First-principles data

r2SCAN+rVV10 with HSE06 band edges gives rhombohedral KHoS2(0001)/orthorhombic InPO4(010) (remark: 4f levels left out) a valence band offset of KHoS2 with respect to InPO4 of 3.94 eV and a conduction band offset of KHoS2 with respect to InPO4 of 2.59 eV.

r2SCAN+rVV10 with HSE06 band edges predicts that trigonal BaMg2As2(0001)/cubic ZnS(110) has a valence band offset of BaMg2As2 with respect to ZnS of 1.28 eV and a conduction band offset of BaMg2As2 with respect to ZnS of -0.551 eV.

r2SCAN+rVV10 with HSE06 band edges gives tetragonal Zn3P2(100)/cubic AlP(110) a valence band offset of Zn3P2 with respect to AlP of 1.15 eV and a conduction band offset of Zn3P2 with respect to AlP of 0.0610 eV.

r2SCAN+rVV10 with HSE06 band edges gives cubic InP(100)/perovskite NdScO3(101), lattice match 2 (remark: 4f levels left out) a valence band offset of InP with respect to NdScO3 of 2.62 eV and a conduction band offset of InP with respect to NdScO3 of -2.12 eV.

r2SCAN+rVV10 with HSE06 band edges gives cubic GaSb(100)/cubic PbTiO3(100) a valence band offset of GaSb with respect to PbTiO3 of 2.69 eV and a conduction band offset of GaSb with respect to PbTiO3 of 0.599 eV.

r2SCAN+rVV10 with HSE06 band edges predicts that cubic BaZrO3(110)/cubic ZnGa2O4(110), lattice match 2 has a valence band offset of BaZrO3 with respect to ZnGa2O4 of 0.186 eV and a conduction band offset of BaZrO3 with respect to ZnGa2O4 of 0.446 eV.

r2SCAN+rVV10 with HSE06 band edges gives Pnma Sb2S3(100) on Pnma MoO3(100) a valence band offset of Sb2S3 with respect to MoO3 of 2.87 eV and a conduction band offset of Sb2S3 with respect to MoO3 of 1.45 eV.

r2SCAN+rVV10 with HSE06 band edges gives P63/mmc GaS(0001) on P-4m2 CdZnTe2(112) [zincblende (110)] a valence band offset of GaS with respect to CdZnTe2 of -0.747 eV and a conduction band offset of GaS with respect to CdZnTe2 of 0.000990 eV.

r2SCAN+rVV10 with HSE06 band edges gives P21/m TiS3(10-1) on F-43m CdTe(110) a valence band offset of TiS3 with respect to CdTe of -0.106 eV and a conduction band offset of TiS3 with respect to CdTe of -0.311 eV.

r2SCAN+rVV10 with HSE06 band edges gives trigonal MgO2H2(0001)/monoclinic Ga4GeO8(201), lattice match 2 a valence band offset of MgO2H2 with respect to Ga4GeO8 of 1.03 eV and a conduction band offset of MgO2H2 with respect to Ga4GeO8 of 3.32 eV.

r2SCAN+rVV10 with HSE06 band edges gives skutterudite IrAs3(100)/cubic NaBr(100) a valence band offset of IrAs3 with respect to NaBr of 2.28 eV and a conduction band offset of IrAs3 with respect to NaBr of -2.33 eV.

r2SCAN+rVV10 with HSE06 band edges gives I4/mmm Ca4Sb2O(001) on P63/mmc WSe2(0001) a valence band offset of Ca4Sb2O with respect to WSe2 of 0.825 eV and a conduction band offset of Ca4Sb2O with respect to WSe2 of 0.774 eV.